{"formula": "Mo((CH3)3CN)2(N(CH3)2)2 adsorbed on Mo(321) precovered with 7.8 O per nm²", "case": "1.67 nm² cell", "xc": "rev-vdW-DF2", "remark": "the layer rearranges into a higher form than its reference, and a lower one may exist; it may split as it lands", "net charge of the adsorbed species by Bader analysis [e]": -1.21, "adsorbate-induced work function change [eV]": -0.87, "maximum harmonic vibrational wavenumber of the adsorbate [cm^-1]": 3092}